First-principles data

compound; symmetry; system; functional; remark; result
β-Si3N4; P63/m; Ge on Si's site next to P on Si's site, charge 0, spin 1/2, about C1 symmetry, nucleus: Ge with 4 N at 1.86 to 2.02 Å, part of the defect and with the most spin; PBEsol on HSE06 geometries; this charge is never the stable one; "CQ(⁷³Ge) 22.8 MHz; Voronoi spin population of the atom 0.334 electrons"
amorphous indium gallium zinc oxide with an atomic ratio of In:Ga:Zn = 2:3:1; -; O atom (neighbours Ga at 1.84 Å (which has 4 O), Ga at 1.97 Å (5 O), In at 2.09 Å (6 O)), non-defective cell, melt-quench realization 8, spectrum broadened by 1 eV, photon energies calibrated using the experimental ZnO peak; r2SCAN with a full core hole; "such values missed their lab check; a learned potential made the glass"; "leading-edge position of the O K-edge XAS at σ_abs = 0.25 Mb 532.34 eV; centroid energy of the O K-edge absorption spectrum between 528 and 548 eV 538.41 eV; O K-edge XANES peak energy (peak 1 of 3) 534.5 eV; absorption peak position E_peak at the O K edge (peak 2 of 3) 536.5 eV; O K-edge absorption peak energy (3rd of 3 peaks) 538.9 eV"